DFT results

compound	case	functional	remark	result
a free-standing (111) film of 5 cation layers cut from monoclinic (P21/c) ZrO2	bare	r²SCAN+rVV10	not checked against measurements; the k-mesh can miss a band edge	ionisation energy (mean of both faces) 7.11 eV; electron affinity (mean of both faces) 2.88 eV; theoretical band gap (counting any surface states) 4.23 eV
substrate-free Hf0.5Zr0.5O2 film 8 cation layers thick, cut parallel to the (100) plane of the tetragonal P42/nmc crystal	3 O replaced (2 F for each) per 37 Å² surface cell per side, layer-by-layer Hf/Zr ordering, indices of the 3.6 × 3.6 × 5.2 Å bulk cell	r²SCAN+rVV10	the same calculation in HSE06 missed its lab check; it may have no barrier to the lower form; only metastable; the k-mesh can miss a band edge	ionisation energy (from the bulk band edge, face with the higher vacuum level) 9.95 eV; ionisation energy (from the bulk band edge, face with the lower vacuum level) 9.29 eV